Calculated properties

## Re2Ti2S3Te5 (P3m1, trigonal)
HSE12s+SOC results
density of states within about 0.4 eV of the Fermi level: 0.394 states/eV per atom

## GdSc2ZnN (P4/mmm, tetragonal)
HISS results
volume: 18.8 Å³ per atom

## V3Cr5 (P4/mmm, tetragonal), -1% (110) biaxial strain
r²SCAN results
remark: doubtful
energy relative to the unstrained cell: 2.961 meV/atom

## Ti4FeRh (P4/mmm, tetragonal)
HSE06 results
remark: doubtful: it includes the strain energy of another functional's geometry
formation energy: -0.34 eV per atom